DFT results

1. InGaS3 in #36: r2SCAN+D3(BJ) average volume per atom 22.3 A^3/atom
2. NbRuIrCo in Pmmm: HSEsol incompressibility 324 GPa
3. ordered Cd0.75Hg0.25Se in #160: HSE06 lowest optical phonon frequency at Γ (imaginary shown as negative) 24.05 cm^-1
4. Nb2Mn in #140: MACE-MPA-0 (machine-learned potential) G_Hill 39.56 GPa, VRH-averaged elastic modulus E 110.3 GPa, elastic stiffness constant C11 244.8 GPa, elastic stiffness constant C12 137.4 GPa, elastic stiffness constant C13 151.1 GPa, elastic stiffness constant C33 199.3 GPa
5. NbMoN in #129, (001) biaxial strain, ε = +2%: PBEsol lowest optical phonon frequency at Γ (imaginary shown as negative) 136.1 cm^-1
6. Ag2AlBS4 in #82, (001) biaxial strain, ε = +1.5%: PBEsol lowest optical phonon frequency at Γ (imaginary shown as negative) 33.65 cm^-1, average ε∞ 7.018, directionally averaged long-wavelength refractive index 2.649, optical anisotropy Δn (ne − no) -0.129
7. CoPdCu2In in #156, lattice parameters set to CoPdAu2In values: mBEEF net spin moment 0.42 Bohr magnetons per atom
8. RuPdO2 in #166: PET-OMAD-S (machine-learned potential) (remark: without LO-TO splitting) maximum zone-center phonon frequency (no LO-TO splitting) 662 cm^-1
9. HgInPSe in #160: r2SCAN highest phonon frequency at q = 0 for the cell used in the calculation 336.2 cm^-1
10. SnSiO4 in I-4: rSCAN E_form -2.27 eV/atom
11. AuAlS2 in C2/c: r2SCAN average ε∞ 7.694, directionally averaged long-wavelength refractive index 2.774
12. ordered Hf0.5Zr1.5TaN3 in #187: PET-OMat-S (machine-learned potential) lowest optical phonon frequency at Γ (imaginary shown as negative) 63.17 cm^-1
13. In2Al4N3Sb3 in P3m1: HISS mean density of states in a window of roughly ±0.4 eV centred on EF 0.108 states/eV per atom
14. PbSi7C2Ge6 in #44, [001] axis strained uniaxially by -0.8%: r2SCAN mean density of states in a window of roughly ±0.4 eV centred on EF 0.189 states/eV per atom, strain energy 0.352 meV/atom, stress along the uniaxial loading direction (positive for tension) -0.707 GPa
15. HfSe in P63/mmc: LDA average volume per atom 18.2 A^3/atom
16. TiNi2Si in #194: r2SCAN E_form -0.71 eV/atom